| formula | system | functional | remark | result |
|---|---|---|---|---|
| β-Si3N4(0001) surface with 6.0 NH2/nm² and 6.0 NH/nm² | reaction N-H* + SiH3Me → N-SiH2Me* + H2 (first ligand exchange), lateral cell size 1.50 nm² | rev-vdW-DF2//r2SCAN+rVV10 | not checked against measurements | adsorption energy before reaction (negative if bound) -0.29 eV; reaction energy (from the separated reactants to the separated products) -0.67 eV; reaction energy (from the separated reactants to the adsorbed products, before desorption) -0.70 eV; desorption energy of the gaseous product 0.03 eV |
| α-cristobalite SiO2(101) with 4.9 single silanols per nm² | reaction O-WF4(OH)* + H2O → O-WF3(OH)2* + HF (co-reactant's ligand exchange; following O-H* + WF6 → O-WF5* + HF and then O-WF5* + H2O → O-WF4(OH)* + HF; the grafted W is bonded to one O of the surface), 1.63 nm² cell | rev-vdW-DF2//r2SCAN+rVV10 | not checked against measurements | adsorption energy before reaction (negative if bound) -0.82 eV; reaction energy (from the separated reactants to the separated products) 0.28 eV; reaction energy (from the separated reactants to the separated products, at the best site found) 0.23 eV; reaction energy (from the separated reactants to the adsorbed products, before desorption) -0.26 eV; desorption energy of the gaseous product 0.54 eV |
| clean Ge(001)-2x1 | reaction PH2C(CH3)3(g) → PH2* + C(CH3)3* (dissociative adsorption; the two halves go to the two atoms of one dimer) at whichever two nearby dimer atoms give the lowest path (bare Ge and bare Ge), lateral cell area of 2.56 nm² | rev-vdW-DF2//r2SCAN+rVV10 | not checked against measurements | adsorption energy before reaction (negative if bound) -1.27 eV; reaction energy (from the separated reactants to the product) -1.65 eV |
| Si(111):H with one H per top Si | etch step F2(g) → F (on a further Si) + F (on the site's own Si), with the surface's Si-Si (the named bond) and Si-Si parted, and Si-H formed (the first reaction of F2 near the Si-Si back bond of (*Si)2SiF2; once the site has reacted with 1 HF), A = 1.15 nm² per surface cell | RPBE//r2SCAN+rVV10 | not checked against measurements | adsorption energy before reaction (negative if bound) 0.09 eV; reaction energy (from the separated reactants to the product) -5.29 eV |